Computed values

GaAuCa<sub>2</sub>(010) slab in Amm2, 4.1 Å film | DFT (r2SCAN) | surface formation energy: 0.71 J/m²
AlCu<sub>3</sub>Ti<sub>2</sub>(10-10) slab in P6<sub>3</sub>/mmc, 8.5 Å film | DFT (r2SCAN) | surface formation energy: 1.98 J/m²
Pd<sub>5</sub>PtGeSi<sub>2</sub>(010) slab in Amm2, 22.3 Å film | DFT (LDA) (remark: doubtful: it includes the strain energy of another functional's geometry) | surface formation energy: 1.94 J/m²
AlIr<sub>3</sub>V<sub>2</sub>(110) slab in P4/mmm, 3.9 Å film | rMS-RPBEl (remark: doubtful: it includes the strain energy of another functional's geometry) | surface formation energy: 2.90 J/m²
thallous chloroplatinate(111) slab in Fm-3m, 22.4 Å film | TM (remark: doubtful: it includes the strain energy of another functional's geometry) | surface formation energy: 0.11 J/m²
Zr<sub>2</sub>MgN<sub>3</sub>(001) slab in Pnma, 14.3 Å film | DFT (r2SCAN) | surface formation energy: 2.56 J/m²
Al<sub>6</sub>FeGe<sub>2</sub>(10-10) slab in P-62m, 17.5 Å film | HSE12 (remark: doubtful: it includes the strain energy of another functional's geometry) | surface formation energy: 0.70 J/m²
CaCu4Zn2 in I4/mmm, (101) surface, 7.8 Å film | DFT (PBEsol) | surface formation energy: 1.46 J/m²